r2SCAN meta-GGA run on K₂B₁₁C [I4mm] finished: ΔE_f = -0.13 eV per atom
r2SCAN meta-GGA run on NaGeReO6 [P312] finished: ΔE_f = -1.73 eV per atom
r2SCAN meta-GGA run on MnNi₄In [F4̄3m] finished: ΔE_f = -0.13 eV per atom
r2SCAN meta-GGA run on CaMn₂Ni₃ [P6/mmm] finished: ΔE_f = -0.14 eV per atom
r2SCAN meta-GGA run on zinc-blende GaAs [F-43m] finished: ΔE_f = -0.45 eV per atom [observed: formation enthalpy = -71 kJ/mol (298 K)]
r²SCAN+rVV10 run on ordered CaMg₁.₅Cd₀.₅N₂ [P3m1] finished: ΔE_f = -0.81 eV per atom
DFT (PBE) run on YCo₂B₅C [Imm2] finished: ΔE_f = -0.34 eV per atom
r2SCAN meta-GGA run on GdPt₃P [P4/nmm] finished: ΔE_f = -1.08 eV per atom
r2SCAN meta-GGA run on HfTi₂Cr₃Ge₃ [Pnma] finished: ΔE_f = -0.46 eV per atom
r2SCAN meta-GGA run on TiCoB [Pmma] finished: ΔE_f = -0.69 eV per atom
r2SCAN meta-GGA run on CaWO₄ [I4₁/amd] finished: ΔE_f = -2.82 eV per atom [observed: CaWO4 (I41/a): formation enthalpy = -392.5 kcal/mol (298 K)]
r2SCAN meta-GGA run on BaHgTl [P6₃/mmc] finished: ΔE_f = -0.52 eV per atom
r²SCAN+rVV10 run on KNa₂BiF₆ [Pc] finished: ΔE_f = -2.86 eV per atom
DFT (PBE) run on alpha-Cs3Sb2Cl9 [P-3m1] finished: ΔE_f = -1.48 eV per atom
r²SCAN+rVV10 run on Au₂HfCl₄F₂ [Fmmm] finished: ΔE_f = -1.82 eV per atom
r²SCAN+D4 run on N₂S₃O₂ [C2/c] finished: ΔE_f = -0.15 eV per atom
r²SCAN+rVV10 run on Cs₂ZrF₆ [P3̄m1] finished: ΔE_f = -3.74 eV per atom
HSE06+D3 run on CaCu₃As₂ [R3̄m] finished: ΔE_f = -0.38 eV per atom
r2SCAN meta-GGA run on ordered Cs₀.₅Na₀.₅Cu₃S₂ [C2/m] finished: ΔE_f = -0.54 eV per atom
r2SCAN meta-GGA run on Fe2Co5Al [I4/mmm] finished: ΔE_f = -0.23 eV per atom
r²SCAN+U run on KTi2F6 [P-1] finished: ΔE_f = -3.45 eV per atom
r2SCAN meta-GGA run on Co₅H [I4/m] finished: ΔE_f = 0.07 eV per atom
r2SCAN meta-GGA run on Mg₃IrO₆ [R3] finished: ΔE_f = -2.07 eV per atom
HSEsol run on ordered Mg₀.₈Cd₀.₂S [I4/m] finished: ΔE_f = -1.43 eV per atom
r2SCAN meta-GGA run on RhO(OH) [Pmn21] finished: ΔE_f = -1.03 eV per atom
r²SCAN+U+rVV10 run on Cs3Zn2W2Cl13 [Cm] finished: ΔE_f = -1.56 eV per atom
DFT (PBE) run on pyrophyllite dehydroxylate (Al₂Si₄O₁₁) [P1̄] finished: ΔE_f = -2.82 eV per atom
DFT (PBE) run on KSrSb [P63/mmc] finished: ΔE_f = -0.78 eV per atom
r²SCAN+rVV10 run on plumboselite (Pb₃O₂(SeO₃)) finished: ΔE_f = -1.21 eV per atom
r2SCAN meta-GGA run on Na₅Rh₂RuO₈ [C2/m] finished: ΔE_f = -1.43 eV per atom
r2SCAN meta-GGA run on Mn8Zn5Al3 [Pm-3m] finished: ΔE_f = -0.15 eV per atom
r²SCAN+D4 run on PSOF₇ [P1], without spin polarization finished: ΔE_f = -2.32 eV per atom